Q: What does r2SCAN meta-GGA give for SrGaSn2 (space group C2/c)?
A: The CIE L* is 83, the a* is -1, the yellowness (b*) is -1 and the chroma C* is 1.

Task: estimate the r2SCAN meta-GGA result for C1b MnAuSn.
Answer: CIE L* 69, a* -1, yellowness (b*) -6 and chroma C* 7

Task: estimate the r2SCAN meta-GGA result for ZrMoAl6 (space group P4/mmm).
Answer: CIE L* 76, a* 4, yellowness (b*) -5 and chroma C* 6

Task: estimate the r2SCAN meta-GGA result for SrCuAu4Ga2 (space group R-3m).
Answer: CIE L* 87, a* 2, yellowness (b*) 9 and chroma C* 9

Task: estimate the r2SCAN meta-GGA result for YZn4 (space group I4/mmm).
Answer: CIE L* 84, a* 2, yellowness (b*) -1 and chroma C* 2

Task: estimate the r2SCAN meta-GGA result for TaNb5Sb2 (space group P-4m2).
Answer: CIE L* 80, a* -3, yellowness (b*) 0.00 and chroma C* 3

Q: What does r2SCAN meta-GGA give for Rh2NiGa (space group Fm-3m)?
A: The CIE L* is 84, the a* is 3, the yellowness (b*) is 3 and the chroma C* is 4.

Q: What does r2SCAN meta-GGA give for NiRhCu6 (space group P4/mmm)?
A: The CIE L* is 81, the a* is 1, the yellowness (b*) is -2 and the chroma C* is 2.

Q: What does r2SCAN meta-GGA give for CaPd2Zn9 (space group I4_1/amd)?
A: The CIE L* is 88, the a* is 0.00, the yellowness (b*) is 11 and the chroma C* is 11.

Q: What does r2SCAN meta-GGA give for PdTi2S4 (space group C2/m)?
A: The CIE L* is 69, the a* is 2, the yellowness (b*) is 11 and the chroma C* is 11.

Q: What does r2SCAN meta-GGA give for VP3 (space group Imm2)?
A: The CIE L* is 76, the a* is 0.00, the yellowness (b*) is -2 and the chroma C* is 2.

Task: estimate the r2SCAN meta-GGA result for Sc3AgGa12 (space group P4/mmm).
Answer: CIE L* 89, a* -1, yellowness (b*) 1 and chroma C* 1

Task: estimate the r2SCAN meta-GGA result for WPd2 (space group Immm).
Answer: CIE L* 80, a* 2, yellowness (b*) 1 and chroma C* 2

Q: What does r2SCAN meta-GGA give for EuAs2O6 (space group P-31m)?
A: The CIE L* is 33, the a* is -2, the yellowness (b*) is -8 and the chroma C* is 8.

Task: estimate the r2SCAN meta-GGA result for Zr6GaP2 (space group P-62m).
Answer: CIE L* 80, a* -2, yellowness (b*) 17 and chroma C* 17

Task: estimate the r2SCAN meta-GGA result for La2Pd4Al3Sn (space group P-4m2).
Answer: CIE L* 82, a* -1, yellowness (b*) 14 and chroma C* 14